With r2SCAN+rVV10, we obtain for monoclinic AsGeHK2 [#11] a volume of 25 Å³ per atom.
Calculations on tetragonal Pt2SnZr [#131] with hybrid DFT (HSE06) yield a formation energy from the elements of -0.8 eV per atom.
With hybrid DFT (HSE06), we obtain for Na3InCl6 [R3] (at 1 GPa) a volumetric change of -3.950 %.
Calculations on tetragonal ordered Sr0.5Ca0.5AgF4 [#97] with DFT (r2SCAN) yield a formation energy from the elements of -2.8 eV per atom.
With PBE0, we obtain for orthorhombic ordered Zr0.75Ti0.25O2 [#65] a computed band gap of 5.1 eV.
With DFT (r2SCAN), we obtain for tetragonal Ga2MgMnRu4 [#123] (P4/mmm order with 33% unlike pairs) (remark: doubtful: it includes the strain energy of another functional's geometry) an E − E(P4/mmm order, 100% unlike pairs) of 43.88 meV atom⁻¹.
With DFT (r2SCAN), we obtain for orthorhombic Ag2Se2SnTe [#36] a computed band gap of 0.2 eV.
Calculations on rhombohedral Mo3S5Se [#146] with rev-vdW-DF2 (remark: doubtful: this method may have relaxed the cell to another structure than the given one) yield a computed band gap of 0.3 eV.
With SCAN, we obtain for CoNi [R-3m] (remark: doubtful: it includes the strain energy of another functional's geometry) a formation energy from the elements of 0.0 eV per atom.
Calculations on hexagonal Te8VW3 [#187] with hybrid DFT (HSE06) yield a largest local spin magnetic moment μ_spin of 1.454 Bohr magnetons.
Calculations on MgTaO3 [Cmcm] with mTASK yield a computed band gap of 0.0 eV.
Calculations on monoclinic AuCl4Na [#14] with DFT (PBEsol) (remark: doubtful) yield a m_h* (harmonic average over directions) of 2.967 m_0.
With DFT (PBEsol), we obtain for Ga4Al3Sb4As3 [Imm2] a formation energy from the elements of -0.2 eV per atom.
With SCAN, we obtain for rhombohedral ordered In0.2Al0.8As0.8Sb0.2 [#160] (+1% biaxial strain in the (0001) plane, other dimensions held) a m_h* (harmonic average over directions) of 0.239 m_0.
Calculations on monoclinic AgCo4Ni3 [#12] with SevenNet-l3i5 (machine-learned potential) (remark: without LO-TO splitting) yield an ω_max(Γ) of 327 1/cm.
Calculations on MgAuAs [P63/mmc] with DFT (PBEsol) yield a volume of 19 Å³ per atom.